Simulation summary

## (101̄0) surface of fluorinated wurtzite-type ZnO, 11.9 F atoms/nm², reaction Zn(THF)* + THF(g) → Zn(THF)2* at a top Zn atom (originally bonded to 4 F and 1 O), 1.34 nm² cell
rev-vdW-DF2//r2SCAN+rVV10 results
remark: not checked against measurements; the surface is metastable, as it has a lower form
reaction energy of the ligand's uptake: -0.92 eV

## (1̄11) face of β-ZrF₄, reaction Zr* + F* + Al(CH3)3(g) → Zr(CH3)* + AlF(CH3)2(g) at a top Zr atom (originally bonded to 6 F), 1.80 nm² cell
r2SCAN+rVV10 results
remark: not checked against measurements
reaction energy of the ligand's uptake: 0.33 eV

## fluorinated α-Al₂O₃ (0001) surface with an F coverage of 15.3 nm⁻², reaction Al* + F* + CH3COOH(g) → Al(CH3COO)* + HF(g) at a top Al atom (originally bonded to 3 O and 3 F), 1.37 nm² cell
ωB97M-V//r2SCAN+rVV10 results
remark: not checked against measurements
reaction energy of the ligand's uptake: 0.58 eV

## bare bixbyite In2O3(111), reaction In(tfac)* + Htfac(g) → In(tfac)2* + H* (on O) (tfac = trifluoroacetylacetonate) at a top In atom (originally bonded to 5 O), 1.78 nm² cell
rev-vdW-DF2//r2SCAN+rVV10 results
remark: not checked against measurements; a state may be metastable
reaction energy of the ligand's uptake: -1.07 eV

## CdF2(111), reaction Cd* + F* + Al(CH3)3(g) → Cd(CH3)* + AlF(CH3)2(g) at a top Cd atom (originally bonded to 7 F), 1.50 nm² cell
ωB97M-V//r2SCAN+rVV10 results
remark: not checked against measurements; a state may be metastable
reaction energy of the ligand's uptake: 0.01 eV

## HfF4(100), reaction Hf(acac)* + F* + Sn(acac)2(g) → Hf(acac)2* + SnF(acac)(g) at a top Hf atom (originally bonded to 6 F), 1.52 nm² cell
HSE06-D3(BJ)//r2SCAN+rVV10 results
remark: not checked against measurements; a state may be metastable
reaction energy of the ligand's uptake: -0.36 eV

## amorphous AlF3, reaction Al(NMe2)2* + F* + Ga(NMe2)3(g) → Al(NMe2)3* + GaF(NMe2)2(g) at a top Al atom (originally bonded to 5 F), 1.39 nm² cell
RPBE//r2SCAN+rVV10 results
remark: not checked against measurements; one site of one small amorphous model
reaction energy of the ligand's uptake: 0.46 eV

## (101̄4)-oriented MgCl₂ surface, reaction Mg(NMe2)* + Cl* + HNMe2(g) → Mg(NMe2)2* + HCl(g) at a top Mg atom (originally bonded to 5 Cl), 1.56 nm² cell
RPBE//r2SCAN+rVV10 results
remark: not checked against measurements
reaction energy of the ligand's uptake: 1.60 eV

## (011̄2)-oriented InF₃ surface, reaction InBr* + F* + SiBr4(g) → InBr2* + SiFBr3(g) at a top In atom (originally bonded to 6 F), 1.17 nm² cell
rev-vdW-DF2//r2SCAN+rVV10 results
remark: not checked against measurements; a state may be metastable
reaction energy of the ligand's uptake: -0.60 eV

## fluorinated anatase TiO₂(101) carrying 10.3 F/nm², reaction Ti(hfac)2* + F* + Hhfac(g) → Ti(hfac)3* + HF(g) at a top Ti atom (originally bonded to 4 O and 2 F), 1.16 nm² cell
rev-vdW-DF2//r2SCAN+rVV10 results
remark: not checked against measurements; a state may be metastable; crowded by its periodic images; the last uptake includes an O atom's return to its site
reaction energy of the ligand's uptake: 0.48 eV

## (100)-oriented LiF surface, reaction Li* + CO(g) → Li(CO)* at a top Li atom (originally bonded to 5 F), 1.18 nm² cell
RPBE//r2SCAN+rVV10 results
remark: not checked against measurements
reaction energy of the ligand's uptake: 0.07 eV

## clean (010)-oriented β-Ga₂O₃ slab, reaction Ga(acac)2* + Hacac(g) → Ga(acac)3* + H* (on O) at a top Ga atom (originally bonded to 3 O), 1.37 nm² cell
HSE06-D3(BJ)//r2SCAN+rVV10 results
remark: not checked against measurements; a state may be metastable; crowded by its periodic images; the surface is metastable, as it has a lower form
reaction energy of the ligand's uptake: -2.11 eV